B4NP2Sb in #156; r2SCAN; mass density 4.215 g/cm3; mean NN distance 1.870 Å; a 3.214 Å; cell parameter along the c axis 10.61 Å; mean distance between the B site and its first-shell neighbors 1.953 Å
SrMgSb in I4/mmm; r2SCAN; mass density 4.355 g/cm3; mean NN distance 3.195 Å; a 4.606 Å; cell parameter along the c axis 16.80 Å; average distance from the Sr site to its 9 nearest neighbors 3.484 Å
LaCo2Si in #166; r2SCAN; mass density 6.865 g/cm3; mean NN distance 2.463 Å; a 3.996 Å; cell parameter along the c axis 14.95 Å; average distance from the Co site to its 6 nearest neighbors 2.375 Å
YZrSb in P4/nmm; r2SCAN; mass density 6.549 g/cm3; mean NN distance 3.080 Å; a 4.311 Å; cell parameter along the c axis 8.236 Å; average distance from the Sb site to its 9 nearest neighbors 3.104 Å
W2O2Cl3F3 in #6; r2SCAN+rVV10; mass density 4.637 g/cm3; mean NN distance 2.016 Å; a 5.498 Å; length of lattice vector b 5.499 Å; interaxial angle β in the conventional cell 110.7 degrees; mean F NN distance 1.991 Å
BaNa2La in #123; PBEsol; mass density 3.357 g/cm3; mean NN distance 3.619 Å; a 3.619 Å; cell parameter along the c axis 12.17 Å; average distance from the Na site to its 13 nearest neighbors 3.954 Å
Y3InSc4Te4 in I4mm; r2SCAN; mass density 5.777 g/cm3; mean NN distance 3.035 Å; a 6.111 Å; cell parameter along the c axis 16.50 Å; mean interatomic distance between yttrium and its 5 nearest neighbouring atoms 3.173 Å; mean interatomic distance between indium and its 5 nearest neighbouring atoms 3.201 Å
Ba2MgCl6 in #189; r2SCAN; mass density 3.692 g/cm3; mean NN distance 2.967 Å; a 8.129 Å; cell parameter along the c axis 4.021 Å; average distance from the Mg site to its 9 nearest neighbors 2.958 Å
BaAgO2 in #123; PBEsol; mass density 7.070 g/cm3; mean NN distance 2.285 Å; a 4.234 Å; cell parameter along the c axis 3.632 Å; average distance from the Ba site to its 6 nearest neighbors 2.789 Å
SnAs2Se2Te2 in #160; rVV10; mass density 5.774 g/cm3; mean NN distance 2.851 Å; a 4.139 Å; cell parameter along the c axis 39.64 Å; mean distance between the As site and its first-shell neighbors 2.840 Å
GeHf3O8 in #10; r2SCAN; mass density 8.747 g/cm3; mean NN distance 1.994 Å; a 4.710 Å; length of lattice vector b 3.142 Å; cell parameter along the c axis 9.444 Å; interaxial angle β in the conventional cell 90.90 degrees
Rb3Tl2InO6 in C2/m; r2SCAN; mass density 7.404 g/cm3; mean NN distance 2.398 Å; a 5.952 Å; length of lattice vector b 10.31 Å; cell parameter along the c axis 6.700 Å; interaxial angle β in the conventional cell 107.2 degrees
L12 Ni3Sn in Pm-3m, +0.8% uniaxial strain along [001]; r2SCAN; mass density 9.732 g/cm3; mean NN distance 2.601 Å; distance from nickel to the closest atom in its first coordination shell 2.601 Å; distance from nickel to the furthest atom in its first coordination sphere 2.615 Å; average strain perpendicular to the loading direction -0.271 %
BaSiF in #166; r2SCAN; mass density 4.432 g/cm3; mean NN distance 2.597 Å; a 4.174 Å; cell parameter along the c axis 27.48 Å; mean distance between the Si site and its first-shell neighbors 2.544 Å
Hf6ZnAg5 in #35; r2SCAN; mass density 12.12 g/cm3; mean NN distance 2.841 Å; a 4.812 Å; length of lattice vector b 14.44 Å; cell parameter along the c axis 6.607 Å; average distance from the Zn site to its 14 nearest neighbors 3.073 Å
Sc2AlGaW2O12 in #147; HSE06; mass density 6.514 g/cm3; mean NN distance 1.934 Å; a 5.068 Å; cell parameter along the c axis 8.552 Å; mean interatomic distance between aluminum and its 6 nearest neighbouring atoms 1.960 Å; mean interatomic distance between gallium and its 6 nearest neighbouring atoms 2.034 Å
MoZr2Se3Te3 in Cm; r2SCAN+rVV10 (remark: not the ground state); mass density 6.070 g/cm3; mean NN distance 2.691 Å; a 14.55 Å; length of lattice vector b 3.830 Å; cell parameter along the c axis 9.358 Å; interaxial angle β in the conventional cell 109.6 degrees
TiPd3Zn2 in P4/mmm; r2SCAN; mass density 9.555 g/cm3; mean NN distance 2.658 Å; a 2.875 Å; cell parameter along the c axis 10.47 Å; average distance from the Ti site to its 12 nearest neighbors 2.800 Å
Nb6Mo3W in #38; r2SCAN; mass density 10.07 g/cm3; mean NN distance 2.772 Å; a 4.566 Å; length of lattice vector b 4.573 Å; cell parameter along the c axis 16.25 Å; mean interatomic distance between molybdenum and its 8 nearest neighbouring atoms 2.785 Å
Al5N2AsSb2 in #160; PBEsol; mass density 4.327 g/cm3; mean NN distance 2.198 Å; a 3.571 Å; cell parameter along the c axis 50.18 Å; mean distance between the Al site and its first-shell neighbors 2.267 Å
Zr2TaRu6Al3 in #65; r2SCAN; mass density 9.648 g/cm3; mean NN distance 2.657 Å; a 4.433 Å; length of lattice vector b 13.29 Å; cell parameter along the c axis 6.138 Å; mean distance between the Al site and its first-shell neighbors 2.808 Å
In4N3Sb in #6; r2SCAN; mass density 6.664 g/cm3; mean NN distance 2.250 Å; a 6.235 Å; length of lattice vector b 3.687 Å; cell parameter along the c axis 6.756 Å; interaxial angle β in the conventional cell 91.23 degrees
YSc2Ga3N6 in #164; r2SCAN; mass density 5.985 g/cm3; mean NN distance 2.203 Å; a 3.146 Å; cell parameter along the c axis 15.28 Å; average distance from the Ga site to its 6 nearest neighbors 2.173 Å
MgTl2SiSe4 in I-42m; HSE06; mass density 5.916 g/cm3; mean NN distance 2.579 Å; a 8.151 Å; cell parameter along the c axis 6.566 Å; average distance from the Se site to its 2 nearest neighbors 2.450 Å